DFT results

1. IrPdGe in P4/nmm, Ni substituting for Ir, 1 in 8: PET-OMat-S (machine-learned potential) ΔE_sub -0.59 eV
2. TiAl3 in C2/m, Sc(Ti) center, 1 in 9: r²SCAN ΔE_sub 0.42 eV
3. Mg5Al9 in R-3m, Zn(Al) center (site 1 of 3), 1 in 36: optB86b-vdW (remark: doubtful: it includes the strain energy of another functional's geometry) ΔE_sub -0.14 eV
4. Al4P3As in P3m1, Sb(As) center, 1 in 4: r²SCAN ΔE_sub 1.33 eV
5. MgLaRu in P31m, Ni(Ru) center (next to 3 La and 6 Mg), 1 in 9: PBEsol ΔE_sub -0.84 eV
6. Y2ScTe2 in P4/mbm, Ti substituting for Y, 1 in 12: r²SCAN ΔE_sub 1.72 eV
7. MgHgZn2Te4 in I-4, Li(Zn) center (site 1 of 2), 1 in 8: PBEsol (remark: doubtful) ΔE_sub -0.13 eV
8. Zr6CN in P-31c, P(N) center, 1 in 4: PBEsol ΔE_sub 1.73 eV
9. Au2InSn3 in P-6m2, Hg(Au) center (next to 1 Au, 1 In and 6 Sn), 1 in 12: HSE06 (remark: doubtful: it includes the strain energy of another functional's geometry) ΔE_sub 0.59 eV
10. Mg2AuZn3 in R-3m, Cu(Mg) center, 1 in 8: PET-OMat-S (machine-learned potential) ΔE_sub 0.74 eV
11. Ti12AgZn3 in P4/mmm, Li substituting for Zn (site 1 of 2), 1 in 6: PET-OMAD-S (machine-learned potential) ΔE_sub 1.52 eV
12. SrHfPt in P4/nmm, Sc(Hf) center, 1 in 8: PET-OMat-S (machine-learned potential) ΔE_sub -0.25 eV
13. thortveitite-type Mn2P2O7, Fe(Mn) center, 1 in 8: HSE06 (remark: not the ground state; doubtful: it includes the strain energy of another functional's geometry) ΔE_sub 0.97 eV
14. NaAgIn2Te4 in I-4, Cd substituting for Ag, 1 in 4: r²SCAN ΔE_sub 0.18 eV
15. Ag2CuSn in P4/mmm, Pd(Cu) center, 1 in 8: MS1 (remark: doubtful: it includes the strain energy of another functional's geometry) ΔE_sub -0.94 eV
16. Zn7S6Te in P1, P(S) center (site 5 of 6), 1 in 12: WC (remark: doubtful: it includes the strain energy of another functional's geometry) ΔE_sub 2.07 eV